Relaxed structures from a DFT study of these cases:
- an O vacancy with 2 N in place of 2 O beside it near the interface of Al2O3 on cation-terminated In0.5Ga0.5As(001)
- an O vacancy near the interface of Al2O3 on cation-terminated In0.5Ga0.5As(001)

They can include metastable forms and reference structures, such as a clean host or a free molecule. Learned potentials proposed many of the starting structures, and made any amorphous part.

A periodic cell (Al58As48Ga28H2In28O97, charge -2), relaxed in r2SCAN:
261
Lattice="11.849 0 0 0 11.7451 0 0.4268 0.5867 31.418" pbc="T T T"
In 6.539 5.631 0.029
In 0.477 0.11 0.093
Ga 9.092 3.121 0.088
O 7.874 10.599 0.136
Ga 2.683 3.298 0.238
In 11.432 6.613 0.29
In 6.133 0.074 0.459
Ga 2.925 9.175 0.879
Ga 8.975 9.28 0.858
As 4.404 4.731 1.503
As 10.27 4.695 1.645
As 7.665 1.808 1.655
As 7.552 7.46 1.747
As 1.712 1.665 1.829
As 1.569 7.461 1.825
As 10.565 10.768 1.887
As 4.448 10.626 2.016
In 0.072 3.214 3.116
In 5.946 3.267 3.082
Ga 9.046 0.359 3.225
Ga 3.131 6.07 3.183
Ga 8.909 6.061 3.239
In 6.026 8.954 3.29
In 0.105 9.105 3.324
Ga 3.032 0.34 3.403
As 1.726 4.619 4.612
As 7.676 10.523 4.605
As 4.498 1.781 4.707
As 10.346 1.824 4.699
As 7.554 4.618 4.684
As 10.331 7.546 4.66
As 4.367 7.57 4.718
As 1.717 10.534 4.787
In 6.08 0.223 6.122
Ga 3.076 3.202 6.148
In 0.137 6.103 6.109
Ga 8.995 9.05 6.12
In 11.925 0.3 6.17
Ga 8.963 3.21 6.176
In 6.014 6.123 6.176
Ga 3.064 9.061 6.222
As 1.717 1.745 7.61
As 7.638 1.703 7.61
As 4.425 4.643 7.618
As 10.376 4.655 7.592
As 1.694 7.571 7.617
As 7.631 7.611 7.6
As 4.478 10.524 7.607
As 10.341 10.517 7.583
Ga 8.995 0.227 9.082
Ga 3.104 0.263 9.055
In 6.04 3.175 9.087
In 11.956 3.19 9.115
Ga 3.071 6.108 9.08
Ga 9.02 6.128 9.055
In 6.037 9.05 9.124
In 11.924 9.045 9.071
As 1.726 10.513 10.449
As 4.462 1.707 10.54
As 10.368 1.672 10.536
As 1.707 4.684 10.548
As 7.668 4.653 10.499
As 4.472 7.507 10.54
As 10.366 7.558 10.546
As 7.634 10.529 10.557
Ga 3.058 9.009 11.904
Ga 3.111 3.22 11.984
Ga 9.007 3.172 11.994
Ga 8.967 9.005 12.006
In 0.164 11.95 11.984
In 6.086 0.287 12.071
In 6.106 6.067 12.069
In 11.981 6.135 12.086
As 4.377 10.485 13.309
As 1.705 1.779 13.368
As 10.404 10.442 13.376
As 7.638 1.821 13.525
As 4.492 4.607 13.504
As 10.376 4.606 13.468
As 1.754 7.637 13.492
As 7.649 7.571 13.542
Ga 3.074 0.277 14.743
Ga 9.104 11.997 14.776
In 5.882 9.059 14.882
In 0.226 3.257 14.976
Ga 9.001 5.986 15.002
Ga 3.13 6.128 14.953
In 11.85 8.949 14.989
In 5.908 3.108 15.198
As 7.674 10.528 16.051
As 1.559 10.696 16.181
As 4.736 1.022 16.318
As 10.477 1.646 16.301
As 2.126 4.404 16.34
As 10.54 7.25 16.524
As 4.544 7.552 16.537
As 7.559 4.682 16.553
Ga 8.921 8.895 17.403
Ga 2.807 9.038 17.427
Ga 9.117 3.109 17.708
In 0.767 5.884 17.902
In 0.326 0.499 17.989
In 6.93 7 17.958
Ga 3.467 1.89 18.119
O 1.554 7.794 18.16
O 9.474 10.352 18.475
In 7.426 11.42 18.508
O 1.636 2.064 18.644
H 10.053 3.978 18.622
O 8.291 1.765 18.757
O 4.5 3.198 18.982
O 2.476 9.994 19.069
O 3.488 5.897 19.569
O 3.869 0.791 19.678
O 0.796 4.696 19.728
Al 4.813 4.806 19.662
O 6.181 6.014 19.749
Al 1.277 8.653 19.657
O 11.6 9.393 19.959
Al 10.321 10.582 19.969
O 11.525 11.896 19.968
Al 1.238 3.021 20.072
Al 3.594 10.83 20.169
O 5.013 9.907 20.37
Al 8.26 1.813 20.493
Al 4.526 2.251 20.63
O 11.944 7.145 20.558
O 11.51 2.615 20.84
Al 6.629 10.088 20.803
O 6.53 1.87 20.934
Al 3.219 6.8 20.978
O 2.378 8.307 21.016
O 9.413 0.683 21.247
O 2.703 3.057 21.155
O 5.176 3.948 21.213
Al 0.527 5.628 21.178
O 7.135 8.386 21.33
O 9.538 9.675 21.337
O 8.645 3.36 21.378
Al 6.24 6.806 21.353
Al 11.02 8.432 21.396
Al 11.369 0.925 21.619
O 2.841 10.769 21.837
Al 10.362 3.423 21.935
Al 6.835 3.734 21.899
O 2.156 5.724 22.023
O 4.607 6.923 22.043
O 7.132 11.252 22.077
O 4.408 1.196 22.182
O 11.039 5.032 22.207
O 7.013 5.516 22.346
O 1.198 1.097 22.378
O 9.883 7.455 22.449
Al 6.112 0.948 22.538
Al 2.91 4.138 22.544
Al 8.497 8.592 22.519
Al 2.117 9.271 22.508
O 0.314 9.053 22.632
Al 2.846 0.547 22.747
Al 9.003 11.403 22.761
O 10.887 11.472 23.003
O 10.93 2.413 23.283
O 6.649 2.657 23.281
Al 10.321 6.101 23.472
O 4.162 4.747 23.63
O 1.501 3.818 23.663
Al 3.813 6.593 23.746
O 2.9 8.146 23.685
O 8.719 9.907 23.744
Al 0.961 2.125 23.812
O 8.794 1.066 23.942
O 7.62 7.699 23.889
Al 11.803 10.271 23.881
Al 7.355 5.99 24.018
O 9.02 5.193 24.235
O 1.738 10.343 24.204
O 2.774 1.404 24.324
O 6.159 0.48 24.382
O 11.751 6.432 24.478
Al 7.328 1.769 24.593
Al 1.141 5.169 24.791
O 5.236 6.773 24.775
Al 10.258 1.659 24.89
Al 8.207 8.929 25.139
O 12.044 1.426 25.225
Al 5.037 4.748 25.218
O 6.822 4.799 25.211
Al 2.398 9.003 25.151
O 2.647 5.911 25.265
O 11.021 9.582 25.306
O 6.359 9.547 25.398
O 9.485 7.574 25.602
Al 8.547 4.145 25.704
Al 3.701 1.506 25.841
O 10.229 3.346 25.812
Al 11.404 7.806 25.76
Al 6.07 11.233 25.84
O 4.63 3.082 25.939
Al 5.397 8.156 25.892
O 7.839 2.521 26.047
O 9.733 0.5 26.292
O 1.008 4.323 26.349
O 1.255 8.302 26.277
O 3.737 8.753 26.267
O 4.566 11.836 26.516
O 8.584 9.7 26.739
Al 10.272 10.517 26.736
Al 0.74 1.047 26.826
O 4.537 5.381 26.929
Al 2.628 5.104 27.027
O 2.394 1.506 27.09
Al 11.399 3.656 27.12
Al 9.384 6.643 27.086
O 11.145 6.561 27.085
O 6.56 7.478 27.1
O 12.092 11.186 27.105
O 6.942 12.05 27.206
O 8.712 5.041 27.257
Al 8.45 1.286 27.376
Al 2.609 8.083 27.635
Al 4.864 3.675 27.714
O 11.553 2.053 27.882
O 1.929 6.434 28.016
Al 7.621 8.829 28.059
O 3.108 3.804 28.202
Al 5.591 6.341 28.153
O 10.823 9.441 28.233
Al 5.419 12.114 28.344
O 4.919 2.098 28.443
O 8.737 2.664 28.538
O 6.257 4.624 28.493
Al 12.117 6.188 28.474
O 8.858 7.451 28.497
O 4.16 7.552 28.467
O 6.055 9.713 28.463
Al 12.222 10.394 28.64
Al 3.083 1.954 28.732
Al 7.995 4.224 28.726
O 11.73 4.482 28.718
O 1.968 9.517 28.723
O 9.246 12.048 28.831
O 3.714 11.903 29.129
Al 10.607 1.352 29.25
Al 9.99 8.466 29.479
Al 5.2 8.569 29.458
O 8.436 9.498 29.539
O 11.439 7.178 29.696
O 6.205 7.126 29.761
Al 3.037 10.482 29.778
Al 8.071 11.158 29.795
O 11.764 11.736 29.755
O 6.519 12.035 29.83
O 1.721 2.111 29.899
Al 0.642 3.515 30.03
O 8.331 4.751 30.434
O 10.896 2.644 30.57
O 4.196 9.398 30.605
H 4.133 3.228 30.674
O 1.506 4.627 31.066
O 10.462 8.813 31.191
O 2.158 10.789 31.266

A periodic cell (Al58As48Ga28H2In28O97, charge +1, net moment 1 μB), relaxed in r2SCAN:
261
Lattice="11.849 0 0 0 11.7451 0 0.4268 0.5867 31.418" pbc="T T T"
In 6.546 5.594 0.021
In 0.479 0.075 0.082
Ga 9.088 3.082 0.068
O 7.903 10.599 0.104
Ga 2.669 3.277 0.225
In 11.444 6.585 0.291
In 6.146 0.05 0.42
Ga 8.987 9.266 0.829
Ga 2.931 9.162 0.879
As 4.388 4.723 1.507
As 10.258 4.678 1.641
As 7.652 1.791 1.656
As 7.551 7.458 1.736
As 1.698 1.655 1.828
As 1.562 7.46 1.843
As 10.555 10.763 1.891
As 4.452 10.631 2.006
In 0.065 3.215 3.115
In 5.938 3.265 3.077
Ga 9.036 0.363 3.231
Ga 3.126 6.075 3.193
Ga 8.904 6.066 3.235
In 6.029 8.961 3.283
In 0.099 9.11 3.33
Ga 3.033 0.346 3.4
As 1.705 4.633 4.636
As 7.654 10.542 4.635
As 4.479 1.805 4.727
As 10.329 1.844 4.715
As 7.539 4.633 4.691
As 4.357 7.597 4.73
As 10.309 7.569 4.68
As 1.707 10.551 4.797
In 6.06 0.257 6.148
In 0.119 6.131 6.126
Ga 8.981 9.081 6.149
In 11.914 0.323 6.173
Ga 3.059 3.228 6.174
Ga 8.948 3.243 6.19
In 6.004 6.15 6.178
Ga 3.052 9.088 6.239
As 1.689 1.771 7.644
As 7.617 1.751 7.647
As 4.405 4.695 7.649
As 10.343 4.705 7.63
As 1.669 7.611 7.649
As 7.601 7.643 7.634
As 4.437 10.575 7.648
As 10.326 10.567 7.62
Ga 3.057 0.3 9.116
Ga 8.984 0.289 9.119
In 6.029 3.241 9.117
In 11.932 3.233 9.129
Ga 3.051 6.161 9.116
Ga 8.991 6.185 9.105
In 6.013 9.105 9.142
In 11.911 9.097 9.106
As 4.433 1.775 10.569
As 10.344 1.754 10.598
As 1.666 4.74 10.578
As 7.623 4.736 10.578
As 4.418 7.606 10.587
As 10.332 7.638 10.601
As 1.659 10.574 10.556
As 7.612 10.587 10.586
Ga 3.07 3.278 12.002
Ga 3.005 9.074 12.004
In 11.922 0.264 12.1
In 6.064 0.357 12.079
Ga 8.994 3.271 12.057
In 6.068 6.21 12.117
In 11.952 6.201 12.115
Ga 8.94 9.098 12.069
As 1.711 1.819 13.429
As 4.407 10.54 13.372
As 4.432 4.712 13.501
As 10.282 10.533 13.545
As 7.64 1.855 13.551
As 10.347 4.724 13.556
As 1.668 7.702 13.593
As 7.619 7.702 13.626
Ga 3.084 0.284 14.782
Ga 8.98 0.33 15.011
In 11.987 3.234 14.984
Ga 3.128 6.222 14.979
In 5.931 9.226 15.032
In 5.989 3.273 15.068
Ga 8.993 6.168 15.092
In 11.772 9.04 15.124
As 1.583 10.748 16.241
As 4.533 1.493 16.335
As 10.467 1.685 16.432
As 1.822 4.683 16.384
As 7.556 4.779 16.536
As 4.49 7.621 16.538
As 7.42 10.848 16.486
As 10.295 7.561 16.741
Ga 2.768 9.051 17.498
Ga 3.078 2.917 17.598
Ga 9.077 3.219 17.738
Ga 8.383 9.034 17.806
In 6.747 6.955 17.927
In 0.384 6.088 18.047
In 0.436 0.542 18.064
O 1.459 7.881 18.198
In 6.061 0.577 18.486
O 1.616 2.222 18.61
O 8.114 1.914 18.657
H 9.984 4.116 18.662
O 4.375 3.324 18.87
O 2.571 9.996 19.146
O 8.486 10.207 19.365
O 4.063 0.752 19.543
O 3.52 5.889 19.582
Al 4.864 4.827 19.661
Al 1.155 8.731 19.701
O 0.733 4.779 19.756
O 6.204 6.031 19.767
O 5.541 10.326 19.811
O 11.34 9.394 19.85
O 11.523 11.852 19.955
Al 1.205 3.11 20.061
Al 10.1 10.701 20.137
Al 3.827 10.824 20.106
Al 8.278 1.733 20.382
Al 4.372 2.258 20.513
O 11.902 7.197 20.547
O 6.538 1.382 20.582
Al 7.087 10.003 20.588
O 11.516 2.599 20.795
O 5.397 3.767 21.015
Al 3.181 6.785 20.971
O 2.352 8.299 20.983
O 9.435 0.566 21.116
O 2.722 3.111 21.1
Al 0.467 5.684 21.227
O 8.638 3.276 21.306
O 7.192 8.342 21.321
Al 6.253 6.814 21.368
Al 10.956 8.464 21.42
Al 11.429 0.92 21.628
O 9.567 9.714 21.584
O 3.132 10.674 21.819
Al 10.365 3.392 21.907
Al 6.933 3.8 21.901
O 2.111 5.724 22.028
O 4.6 6.928 22.008
O 7.249 11.109 21.987
O 4.42 1.213 22.081
O 10.982 5.02 22.21
Al 6.134 0.785 22.339
O 1.288 1.03 22.31
O 6.997 5.523 22.365
O 9.874 7.438 22.479
O 0.363 9.097 22.535
Al 2.185 9.258 22.49
Al 2.84 4.129 22.554
Al 8.479 8.563 22.637
Al 2.936 0.476 22.726
Al 9.047 11.287 22.774
O 6.723 2.47 23.01
O 10.935 11.461 22.987
O 10.967 2.321 23.193
O 4.185 4.699 23.528
Al 10.267 6.081 23.52
O 1.469 3.76 23.641
Al 3.818 6.552 23.73
O 2.915 8.103 23.663
O 8.841 1.006 23.845
Al 1.022 2.033 23.79
O 7.591 7.666 23.932
O 8.699 9.882 23.858
Al 11.844 10.247 23.86
Al 7.255 5.974 24.08
O 1.798 10.313 24.139
O 8.953 5.156 24.229
O 6.169 12.128 24.248
O 2.794 1.357 24.282
Al 7.341 1.676 24.434
O 11.748 6.388 24.463
O 5.271 6.708 24.734
Al 10.268 1.595 24.848
Al 1.127 5.122 24.783
Al 2.418 8.963 25.135
O 12.057 1.359 25.182
Al 4.978 4.675 25.194
O 6.761 4.667 25.155
O 2.675 5.825 25.199
Al 8.183 8.883 25.209
O 11.058 9.537 25.269
O 6.352 9.497 25.407
O 9.495 7.524 25.589
Al 8.524 4.065 25.672
Al 3.684 1.456 25.827
O 10.235 3.295 25.755
Al 11.413 7.768 25.762
Al 6.059 11.2 25.763
O 7.84 2.42 25.902
O 4.576 3.038 25.905
Al 5.405 8.1 25.891
O 1.271 8.257 26.247
O 3.747 8.68 26.246
O 9.734 12.181 26.231
O 1.011 4.273 26.328
O 4.555 11.782 26.439
Al 10.28 10.465 26.72
Al 0.725 0.996 26.804
O 8.596 9.641 26.779
O 4.52 5.336 26.903
Al 2.623 5.041 27.025
O 2.379 1.454 27.065
Al 11.388 3.609 27.093
O 11.149 6.509 27.073
Al 9.385 6.586 27.078
O 6.572 7.41 27.078
O 12.088 11.134 27.088
O 6.926 11.993 27.144
O 8.683 4.99 27.21
Al 8.436 1.224 27.305
Al 2.616 8.033 27.628
Al 4.852 3.627 27.698
O 11.534 2.002 27.847
O 1.926 6.385 27.984
Al 5.584 6.292 28.144
Al 7.629 8.764 28.091
O 3.102 3.747 28.193
O 10.842 9.372 28.209
Al 5.43 12.058 28.31
O 4.912 2.038 28.393
O 8.663 2.615 28.442
O 6.234 4.579 28.474
Al 12.117 6.138 28.47
O 8.868 7.39 28.498
O 4.164 7.503 28.461
O 6.068 9.65 28.472
Al 12.23 10.337 28.625
Al 3.079 1.892 28.71
Al 7.969 4.176 28.697
O 11.726 4.429 28.691
O 1.977 9.465 28.708
O 9.251 12.001 28.775
O 3.721 11.843 29.087
Al 10.622 1.278 29.226
Al 10.008 8.414 29.475
Al 5.199 8.518 29.466
O 8.458 9.448 29.554
O 6.215 7.079 29.747
O 11.448 7.127 29.697
O 11.769 11.678 29.742
Al 3.043 10.435 29.767
Al 8.088 11.118 29.765
O 6.532 11.993 29.793
O 1.716 2.059 29.881
Al 0.633 3.465 30.009
O 8.322 4.696 30.409
O 10.877 2.595 30.535
O 4.193 9.352 30.609
H 4.135 3.216 30.672
O 1.487 4.586 31.045
O 10.488 8.788 31.185
O 2.17 10.766 31.254

A periodic cell (Al58As48Ga28H2In28O97, charge -2), relaxed in r2SCAN:
261
Lattice="11.849 0 0 0 11.7451 0 0.4268 0.5867 31.418" pbc="T T T"
Ga 9.175 3.082 0.047
In 6.689 5.334 0.001
In 0.446 0.087 0.072
O 7.956 10.629 0.089
In 6.189 0.061 0.422
Ga 2.666 3.451 0.37
In 11.4 6.588 0.354
Ga 2.917 9.172 0.907
Ga 8.956 9.261 0.921
As 7.609 1.896 1.633
As 4.18 5.052 1.581
As 10.189 4.713 1.698
As 1.631 1.712 1.826
As 7.397 7.584 1.758
As 1.458 7.561 1.915
As 10.503 10.841 1.905
As 4.427 10.694 2.004
In 5.827 3.488 2.917
Ga 8.945 0.434 3.227
In 11.868 3.275 3.153
Ga 8.78 6.206 3.217
Ga 2.902 6.107 3.324
Ga 2.995 0.433 3.385
In 6.009 9.067 3.359
In 11.875 9.227 3.374
As 4.445 1.944 4.675
As 10.256 1.901 4.73
As 7.458 4.711 4.67
As 10.233 7.662 4.71
As 7.586 10.668 4.727
As 1.544 4.686 4.794
As 4.262 7.688 4.754
As 1.677 10.644 4.824
In 5.974 0.407 6.155
In 11.86 0.402 6.177
Ga 3.01 3.285 6.189
Ga 8.868 3.321 6.173
In 5.926 6.231 6.156
In 11.836 6.232 6.203
Ga 8.913 9.168 6.174
Ga 3.008 9.168 6.264
As 1.642 1.831 7.677
As 7.56 1.843 7.685
As 4.36 4.762 7.67
As 10.24 4.768 7.68
As 1.613 7.691 7.687
As 7.538 7.702 7.655
As 10.285 10.639 7.652
As 4.388 10.672 7.673
Ga 3.006 0.365 9.133
Ga 8.936 0.364 9.117
In 5.981 3.331 9.141
In 11.878 3.306 9.124
Ga 3.002 6.229 9.113
Ga 8.908 6.248 9.132
In 5.963 9.186 9.133
In 11.865 9.173 9.13
As 4.396 1.837 10.593
As 10.305 1.815 10.619
As 1.627 4.798 10.593
As 7.574 4.8 10.641
As 4.382 7.67 10.599
As 10.285 7.697 10.624
As 1.623 10.635 10.596
As 7.578 10.647 10.603
Ga 3.031 3.335 11.997
Ga 2.974 9.126 12.004
In 11.882 0.326 12.105
In 6.031 0.415 12.074
Ga 8.962 3.323 12.067
In 6.018 6.285 12.133
In 11.913 6.26 12.11
Ga 8.905 9.157 12.07
As 1.688 1.867 13.444
As 4.388 10.583 13.386
As 4.4 4.76 13.517
As 7.618 1.896 13.572
As 10.328 4.771 13.575
As 1.643 7.746 13.608
As 10.254 10.582 13.566
As 7.598 7.756 13.653
Ga 3.065 0.329 14.772
Ga 8.962 0.379 15.012
In 11.977 3.287 14.98
Ga 3.101 6.264 14.974
In 5.912 9.276 15.036
In 5.963 3.318 15.055
Ga 8.972 6.209 15.089
In 11.756 9.086 15.115
As 4.533 1.517 16.333
As 1.58 10.777 16.253
As 10.464 1.732 16.438
As 1.817 4.719 16.404
As 7.54 4.809 16.543
As 4.486 7.651 16.539
As 7.433 10.866 16.511
As 10.295 7.589 16.75
Ga 2.769 9.073 17.487
Ga 3.083 2.942 17.577
Ga 9.087 3.274 17.734
Ga 8.407 9.039 17.794
In 6.738 6.984 17.915
In 0.422 0.576 18.049
In 0.369 6.11 18.058
O 1.478 7.888 18.206
In 6.09 0.598 18.449
O 1.64 2.225 18.612
O 8.152 1.954 18.663
H 9.995 4.183 18.655
O 4.382 3.322 18.87
O 2.596 9.991 19.161
O 8.525 10.193 19.373
O 4.103 0.733 19.542
O 3.554 5.881 19.598
Al 4.899 4.818 19.654
Al 1.203 8.739 19.708
O 0.767 4.777 19.766
O 6.231 6.028 19.764
O 5.558 10.276 19.839
O 11.386 9.389 19.872
O 11.554 11.846 19.957
Al 1.234 3.109 20.06
Al 10.137 10.689 20.142
Al 3.865 10.806 20.11
Al 8.323 1.721 20.376
Al 4.392 2.249 20.498
O 6.59 1.35 20.573
O 11.937 7.185 20.559
Al 7.119 9.981 20.581
O 11.545 2.592 20.788
O 5.441 3.744 20.997
Al 3.219 6.777 20.985
O 2.387 8.289 20.998
O 9.471 0.547 21.116
O 2.753 3.099 21.102
Al 0.505 5.674 21.238
O 8.679 3.261 21.311
O 7.238 8.319 21.321
Al 6.287 6.8 21.366
Al 11.001 8.454 21.432
Al 11.46 0.912 21.635
O 9.607 9.697 21.591
O 3.172 10.657 21.83
Al 10.405 3.384 21.913
Al 6.969 3.778 21.895
O 2.151 5.713 22.039
O 4.639 6.919 22.018
O 7.289 11.08 21.982
O 4.46 1.202 22.065
O 11.027 5.007 22.223
Al 6.175 0.762 22.318
O 1.329 1.01 22.301
O 7.027 5.501 22.352
O 9.922 7.423 22.486
Al 2.223 9.245 22.511
Al 2.877 4.114 22.558
Al 8.519 8.539 22.638
O 0.401 9.082 22.553
Al 2.98 0.468 22.715
Al 9.079 11.255 22.774
O 6.756 2.446 22.999
O 10.969 11.435 22.999
O 11.015 2.28 23.17
O 4.229 4.676 23.523
Al 10.313 6.075 23.544
O 1.507 3.738 23.64
Al 3.858 6.529 23.747
O 2.956 8.084 23.675
O 8.873 0.986 23.82
Al 1.075 2.005 23.791
O 7.637 7.627 23.922
O 8.729 9.85 23.864
Al 11.878 10.226 23.886
Al 7.297 5.938 24.069
O 8.995 5.107 24.178
O 1.835 10.289 24.155
O 6.205 12.092 24.215
O 2.841 1.349 24.266
Al 7.37 1.643 24.421
O 11.806 6.357 24.473
O 5.315 6.674 24.742
Al 10.323 1.536 24.821
Al 1.184 5.094 24.799
O 6.811 4.623 25.126
O 12.112 1.288 25.159
Al 5.027 4.65 25.202
O 2.736 5.796 25.206
Al 8.218 8.835 25.215
Al 2.463 8.943 25.153
O 11.094 9.491 25.282
O 6.38 9.449 25.382
Al 8.596 4.012 25.615
O 9.553 7.456 25.56
O 10.307 3.243 25.696
Al 6.076 11.151 25.724
Al 3.728 1.429 25.822
Al 11.47 7.733 25.781
O 7.89 2.378 25.884
O 4.637 3.001 25.887
Al 5.439 8.063 25.918
O 9.778 12.103 26.171
O 1.073 4.23 26.325
O 1.32 8.222 26.252
O 3.787 8.653 26.256
O 4.567 11.723 26.378
Al 0.77 0.943 26.799
O 8.626 9.577 26.781
Al 10.308 10.41 26.756
O 4.593 5.294 26.92
O 2.421 1.421 27.048
Al 11.434 3.57 27.078
O 8.793 4.927 27.133
Al 2.682 5.005 27.06
Al 9.447 6.546 27.078
O 11.211 6.492 27.096
O 6.635 7.364 27.053
O 12.127 11.083 27.09
O 6.949 11.942 27.09
Al 8.491 1.111 27.248
Al 4.94 3.572 27.696
Al 2.656 7.999 27.656
O 11.575 1.959 27.802
O 1.958 6.348 27.997
Al 7.636 8.698 28.114
O 3.186 3.7 28.186
Al 5.686 6.242 28.169
O 10.864 9.341 28.238
O 8.881 2.487 28.349
Al 5.477 11.971 28.312
O 4.964 1.966 28.358
O 6.382 4.487 28.406
Al 12.15 6.104 28.524
O 8.913 7.356 28.479
O 4.206 7.458 28.453
O 6.057 9.61 28.453
Al 8.146 4.06 28.607
Al 3.13 1.849 28.705
O 11.784 4.382 28.67
O 1.998 9.434 28.716
Al 0.396 10.323 28.656
O 9.289 11.881 28.7
O 3.765 11.785 29.058
Al 10.576 1.303 29.169
Al 10.014 8.381 29.511
Al 5.229 8.458 29.498
O 8.449 9.397 29.56
O 6.292 7.052 29.705
O 11.476 7.12 29.73
O 11.759 11.685 29.718
Al 3.07 10.402 29.778
Al 8.134 11.075 29.772
O 6.586 11.962 29.77
O 1.772 2.03 29.853
Al 0.687 3.428 30.014
O 8.759 4.591 30.136
O 10.958 2.53 30.534
O 4.198 9.309 30.626
H 4.114 3.343 30.803
O 1.469 4.612 31.023
O 10.444 8.776 31.226
O 2.178 10.784 31.235
